{"formula": "chalcopyrite AgInSe2", "sg": "I-42d", "case": "S substituting for Se, 1 in 20", "lab value": "undoped AgInSe2 (chalcopyrite, I-42d): band gap 1.24 eV (300 K)", "xc": "r2SCAN", "calculated largest spacing between adjacent energy levels near the Fermi level [eV]": 0.420, "calculated HOMO-LUMO gap [eV]": 0.420}
{"formula": "RuRh (10-11)", "sg": "P-3m1, No. 164", "case": "9.0 Å thick film", "xc": "r2SCAN", "density of states within about 0.2 eV of the Fermi energy [states/eV per atom]": 1.324}